Task: estimate the r²SCAN result for an Au interstitial defect in alpha-Al<sub>2</sub>O<sub>3</sub> in R-3c, no. 167 (remark: the guest may have taken a host atom's site).
Answer: net atomic charge of Au from Bader analysis, defect charge state +5 1.72 e, net atomic charge of Au from Bader analysis, defect charge state +4 1.48 e, net atomic charge of Au from Bader analysis, defect charge state +3 1.23 e, net atomic charge of Au from Bader analysis, defect charge state +2 0.89 e and net atomic charge of Au from Bader analysis, defect charge state +1 0.45 e

Q: What does r²SCAN give for interstitial Au in ZrO2 in Pca21 (remark: the guest may have taken a host atom's site; this charge state isn't settled)?
A: The net atomic charge of Au from Bader analysis, defect charge state -2 is -0.68 e.